Calculated properties

[r²SCAN+rVV10] monoclinic Cs4V2O7 [C2/m, monoclinic]: density = 4.49 g/cm³, energy above competing phases = -13 meV/atom, cohesive energy = 5.04 eV/atom
[r²SCAN+rVV10] anhydrite (calcium sulfate) [Cmcm, orthorhombic]: density = 3.02 g/cm³, energy above competing phases = -272 meV/atom, cohesive energy = 5.23 eV/atom [observed: density 2.96 g/cm³ (CaSO4 II (anhydrite)), cohesive energy 2887.8 kJ/mol (298 K, enthalpy of atomisation at 298.15 K)]
[HSE06] tetragonal TmRuPO [P4/nmm, tetragonal]: density = 8.79 g/cm³, energy above competing phases = 19 meV/atom
[r²SCAN] tetragonal RbCd4Bi3 [P4/mmm, tetragonal]: density = 7.24 g/cm³, energy above competing phases = 4 meV/atom, cohesive energy = 1.66 eV/atom, states at Fermi level = 0.09 per eV per atom
[r²SCAN] tetragonal YRhGa3Ge [I4/mmm, tetragonal], spin polarization neglected: density = 6.93 g/cm³, cohesive energy = 4.19 eV/atom, states at Fermi level = 0.45 per eV per atom
[r²SCAN+U] monoclinic CuGaO3 [C2/m, monoclinic]: density = 5.59 g/cm³, energy above competing phases = 235 meV/atom
[r²SCAN] TiP-type zirconium monophosphide: density = 5.42 g/cm³, energy above competing phases = -266 meV/atom, cohesive energy = 6.10 eV/atom, states at Fermi level = 0.31 per eV per atom [observed: density 5.57 g/cm³ (β, X-ray)]
[r²SCAN] hexagonal Ca2ZnGe3 [P63/mmc, hexagonal]: density = 4.52 g/cm³, energy above competing phases = 17 meV/atom, cohesive energy = 3.46 eV/atom, states at Fermi level = 0.11 per eV per atom
[r²SCAN] hexagonal ScCu3Al2 [P63/mmc, hexagonal]: density = 5.53 g/cm³, energy above competing phases = 36 meV/atom, cohesive energy = 4.18 eV/atom, states at Fermi level = 0.26 per eV per atom
[r²SCAN+rVV10] Tl5Sb10As3S22 [P1]: density = 5.06 g/cm³, energy above competing phases = 0 meV/atom, cohesive energy = 3.26 eV/atom
[r²SCAN+rVV10] orthorhombic SrZn2Al4 [Cmmm, orthorhombic]: density = 4.08 g/cm³, energy above competing phases = 45 meV/atom, cohesive energy = 3.10 eV/atom, states at Fermi level = 0.29 per eV per atom
[r²SCAN+rVV10] tetragonal Cd3BeS4 [I-42m, tetragonal]: density = 4.52 g/cm³, energy above competing phases = 26 meV/atom, cohesive energy = 3.38 eV/atom
[r²SCAN+U] monoclinic MoO(PO4) [Cc, monoclinic]: density = 3.96 g/cm³, energy above competing phases = 6 meV/atom [observed: MoO(PO4) (P4/n): density 4.19 g/cm³ (single crystal, X-ray density, X-ray diffraction)]
[r²SCAN+rVV10] rhombohedral BiSbTe2S [R3m, rhombohedral]: density = 6.63 g/cm³, energy above competing phases = 5 meV/atom, cohesive energy = 2.95 eV/atom
[r²SCAN+rVV10] Y2Sn3Sb [Amm2]: density = 6.98 g/cm³, energy above competing phases = 63 meV/atom, cohesive energy = 4.40 eV/atom, states at Fermi level = 0.36 per eV per atom
[r²SCAN] tetragonal Cu2MgGeTe4 [I-4, tetragonal]: density = 5.36 g/cm³, energy above competing phases = 38 meV/atom, cohesive energy = 3.13 eV/atom
[r²SCAN+rVV10] monoclinic PbGeSe2 [Pm, monoclinic]: density = 6.73 g/cm³, energy above competing phases = 56 meV/atom, cohesive energy = 3.54 eV/atom
[r²SCAN+rVV10] tetragonal LiBSe2 [I-42d, tetragonal]: density = 4.15 g/cm³, energy above competing phases = 8 meV/atom, cohesive energy = 4.00 eV/atom
[r²SCAN] rhombohedral Tb7MnBr12 [R-3, rhombohedral]: density = 5.51 g/cm³, energy above competing phases = 10 meV/atom
[r²SCAN+U] 2H-copper aluminum oxide: density = 5.12 g/cm³, energy above competing phases = -43 meV/atom [observed: CuAlO2 (rhombohedral, R-3m): density 5.104 g/cm³ (X-ray)]
[r²SCAN] hexagonal LaCo2Ga9 [P6/mmm, hexagonal]: density = 7.27 g/cm³, energy above competing phases = 43 meV/atom, cohesive energy = 3.55 eV/atom, states at Fermi level = 0.29 per eV per atom
[r²SCAN] tetragonal Sr2ZnAl7 [P4mm, tetragonal]: density = 3.31 g/cm³, energy above competing phases = -4 meV/atom, cohesive energy = 3.31 eV/atom, states at Fermi level = 0.20 per eV per atom
[r²SCAN] orthorhombic CsGeB3O7 [Pna21, orthorhombic]: density = 3.51 g/cm³, energy above competing phases = -4 meV/atom, cohesive energy = 5.99 eV/atom
[r²SCAN] orthorhombic Tb3MoB7 [Cmcm, orthorhombic]: density = 8.10 g/cm³, energy above competing phases = 2 meV/atom, states at Fermi level = 0.18 per eV per atom